{"compound": "OPbS", "space_group": "#129", "method": "LDA", "density of states within about 0.2 eV of the Fermi level [states/eV per atom]": 0.731}
{"compound": "CN2NbZr2", "space_group": "#164", "system": "on the lattice of Zr2VCN2", "method": "vdW-DF", "density of states within about 0.2 eV of the Fermi level [states/eV per atom]": 0.309}
{"compound": "Au2Mn", "space_group": "#139", "method": "GGA-PBE", "density of states within about 0.2 eV of the Fermi level [states/eV per atom]": 0.332, "mean Fermi velocity [10⁵ m/s]": 7.898, "spin polarisation near the Fermi level [%]": -5.46, "largest spin moment on one atom [μB]": 3.916, "measured": "ordered moment = 3 μB (CaC2 type, for Mn)"}
{"compound": "HfTaTi2Si4", "space_group": "Pmmm", "method": "r²SCAN", "density of states within about 0.2 eV of the Fermi level [states/eV per atom]": 0.522}
{"compound": "Co3GeHf3Si2", "space_group": "#174", "method": "LDA", "density of states within about 0.2 eV of the Fermi level [states/eV per atom]": 0.657}
{"compound": "Hf5Sc", "space_group": "#189", "system": "at 4 GPa", "method": "LDA", "density of states within about 0.2 eV of the Fermi level [states/eV per atom]": 0.641}
{"compound": "PtS4V", "space_group": "#10", "system": "at 1 GPa", "method": "PBE+D3(BJ)", "density of states within about 0.2 eV of the Fermi level [states/eV per atom]": 0.425, "spin polarisation near the Fermi level [%]": 73.89, "largest spin moment on one atom [μB]": 1.139}
{"compound": "MoFe2B4", "space_group": "Immm", "method": "LAK", "remark": "doubtful: the run may have ended in a false, metastable or unconverged electronic or spin state", "density of states within about 0.2 eV of the Fermi level [states/eV per atom]": 0.515, "spin polarisation near the Fermi level [%]": -13.78, "largest spin moment on one atom [μB]": 1.905}
{"compound": "AuVZn2", "space_group": "#123", "system": "on the lattice of MnAuZn2", "method": "LDA (VWN)", "density of states within about 0.2 eV of the Fermi level [states/eV per atom]": 0.558, "mean Fermi velocity [10⁵ m/s]": 4.111}
{"compound": "Hg6Nb", "space_group": "#225", "system": "on the lattice of CrHg6", "method": "WC", "density of states within about 0.2 eV of the Fermi level [states/eV per atom]": 0.896}
{"compound": "lanthanum dihydride (LaH2)", "space_group": "#225", "system": "on the lattice of LuH2", "method": "r²SCAN", "density of states within about 0.2 eV of the Fermi level [states/eV per atom]": 0.217, "mean Fermi velocity [10⁵ m/s]": 7.196}
{"compound": "MoSi4W", "space_group": "#12", "system": "+1.5% shear strain between [001] and [010]", "method": "GGA-PBE", "density of states within about 0.2 eV of the Fermi level [states/eV per atom]": 0.088, "energy relative to the unstrained cell [meV/atom]": 1.937, "shear stress [GPa]": 2.978}